Computed values

Si2ON2 [Cmc21], interstitial Mg by DD-RSH-CAM (remark: the guest may have taken a host atom's site; this charge state isn't settled) -> nearest-neighbour Mg–O distance, charge state -3 1.84 Å, nearest-neighbour Mg–O distance, charge state -4 1.84 Å
monoclinic HfO2 [P2_1/c], Mg interstitial defect by HSE06 -> nearest-neighbour Mg–O distance, charge state +2 1.90 Å, nearest-neighbour Mg–O distance, charge state +1 1.90 Å, nearest-neighbour Mg–O distance, charge state 0 1.88 Å